DFT results

Crystal & Space group & Case & Method & Remark & Result \\
\hline
tetragonal Y$_{2}$MgGe$_{2}$ & P4/mbm & r2SCAN structure & LAK & - & ballistic conductance per unit area across the (001) plane 0.262 ×10¹⁵ S/m²; ballistic conductance per unit area across the (100) plane 0.176 ×10¹⁵ S/m²; ballistic conductance per unit area across the (110) plane 0.166 ×10¹⁵ S/m²; ballistic conductance per unit area across the (101) plane 0.253 ×10¹⁵ S/m²; ballistic conductance per unit area across the (111) plane 0.243 ×10¹⁵ S/m² \\
Ca2MgPt2 & Immm & - & DFT-r2SCAN & not checked against measurements & ballistic conductance per unit area across the (111) plane 0.541 ×10¹⁵ S/m²; mean ballistic G/A, averaged over all planes 0.509 ×10¹⁵ S/m² \\
h-zirconium ruthenium phosphide & - & r2SCAN structure & DFT-PBEsol & - & ballistic conductance per unit area across the (0001) plane 0.752 ×10¹⁵ S/m²; ballistic conductance per unit area across the (10$\bar{1}$0) plane 0.283 ×10¹⁵ S/m²; ballistic conductance per unit area across the (11$\bar{2}$0) plane 0.283 ×10¹⁵ S/m²; ballistic conductance per unit area across the (10$\bar{1}$1) plane 0.654 ×10¹⁵ S/m² \\
D03 Cu$_{3}$Al & - & r2SCAN structure & DFT-HSE06 & the lattice has imaginary phonons at 295 K in one or more functionals & ballistic conductance per unit area across the (001) plane 1.04 ×10¹⁵ S/m²; ballistic conductance per unit area across the (110) plane 1.03 ×10¹⁵ S/m²; ballistic conductance per unit area across the (111) plane 1.10 ×10¹⁵ S/m² \\